Computed values

compound & symmetry & functional & result \\
\hline
Pd$_5$CuAl$_4$ intermetallic & P4/mmm & r²SCAN & electrons per atom (filled shells, Pd 4d) 9.4; band centre from the Fermi level (filled shells, Pd 4d) -3.97 eV; electrons per atom (filled shells, Cu 3d) 9.8; band centre from the Fermi level (filled shells, Cu 3d) -2.46 eV; electrons per atom (filled shells, Al 3p) 2.2; band centre from the Fermi level (filled shells, Al 3p) -4.33 eV \\
SbN$_2$Te$_2$ & C2/m & r²SCAN+rVV10 & electrons per atom (filled shells, Sb 5s) 1.8; band centre from the Fermi level (filled shells, Sb 5s) -9.18 eV; electrons per atom (filled shells, Sb 5p) 2.7; band centre from the Fermi level (filled shells, Sb 5p) -3.94 eV; electrons per atom (filled shells, N 2p) 3.0; band centre from the Fermi level (filled shells, N 2p) -6.72 eV \\
Sc$_2$Zn$_{16}$Ga intermetallic & R3m & r²SCAN & electrons per atom (filled shells, Ga 4p) 3.6; band centre from the Fermi level (filled shells, Ga 4p) -3.77 eV \\
copper magnesium telluride Cu$_2$MgTe$_3$ & P2$_1$/m & r²SCAN+rVV10 & electrons per atom (filled shells, Cu 3d) 9.8; band centre from the Fermi level (filled shells, Cu 3d) -2.70 eV; electrons per atom (filled shells, Te 5s) 1.9; band centre from the Fermi level (filled shells, Te 5s) -11.25 eV; electrons per atom (filled shells, Te 5p) 4.6; band centre from the Fermi level (filled shells, Te 5p) -2.86 eV \\
lanthanum erbium sulfide LaErS$_3$ & P2$_1$/m & r²SCAN & electrons per atom (filled shells, La 5d) 1.7; electrons per atom (filled shells, La 4f) 0.2; band centre from the valence band top (filled shells, La 4f) -1.72 eV; electrons per atom (filled shells, Er 5d) 1.8; electrons per atom (filled shells, S 3p) 4.7; band centre from the valence band top (filled shells, S 3p) -2.16 eV \\
tetragonal TlSe & - & r²SCAN+rVV10 & electrons per atom (filled shells, Tl 6s) 1.5; band centre from the valence band top (filled shells, Tl 6s) -5.57 eV; electrons per atom (filled shells, Tl 6p) 1.2; electrons per atom (filled shells, Se 4p) 4.4; band centre from the valence band top (filled shells, Se 4p) -2.45 eV \\
Cs2LiCo(CN)6 & Fm-3m & r²SCAN & electrons per atom (filled shells, Cs 5p) 6.0; band centre from the valence band top (filled shells, Cs 5p) -6.36 eV; electrons per atom (filled shells, Co 3d) 7.6; band centre from the valence band top (filled shells, Co 3d) -1.59 eV; electrons per atom (filled shells, C 2p) 2.6; band centre from the valence band top (filled shells, C 2p) -2.78 eV \\
C$_{10}$H$_9$NO & P2$_1$ & r²SCAN+rVV10 & electrons per atom (filled shells, C 2p) 2.8; band centre from the valence band top (filled shells, C 2p) -4.31 eV; electrons per atom (filled shells, H 1s) 0.7; band centre from the valence band top (filled shells, H 1s) -4.98 eV; electrons per atom (filled shells, O 2p) 4.6; band centre from the valence band top (filled shells, O 2p) -2.89 eV \\
MgGa2Al & Pnma & r²SCAN & electrons per atom (filled shells, Ga 4s) 1.2; band centre from the Fermi level (filled shells, Ga 4s) -6.46 eV; electrons per atom (filled shells, Ga 4p) 2.4; band centre from the Fermi level (filled shells, Ga 4p) -3.72 eV; electrons per atom (filled shells, Al 3p) 2.2; band centre from the Fermi level (filled shells, Al 3p) -4.22 eV \\
BaSr$_5$Zn$_6$ intermetallic & Cmmm & r²SCAN & electrons per atom (filled shells, Ba 5p) 6.0; band centre from the Fermi level (filled shells, Ba 5p) -13.86 eV; electrons per atom (filled shells, Zn 3d) 10; band centre from the Fermi level (filled shells, Zn 3d) -7.19 eV \\
potassium copper mercury chloride KCuHgCl$_5$ & C2/c & r²SCAN+U+rVV10 & electrons per atom (filled shells, Cl 3p) 5.6; band centre from the valence band top (filled shells, Cl 3p) -1.84 eV \\
Ti$_2$Fe$_2$CoRhAl$_2$ & P$\bar{4}$m2 & r²SCAN & electrons per atom (filled shells, Rh 4d) 8.3; band centre from the valence band top (filled shells, Rh 4d) -3.60 eV; electrons per atom (filled shells, Al 3p) 2.5; band centre from the valence band top (filled shells, Al 3p) -3.42 eV \\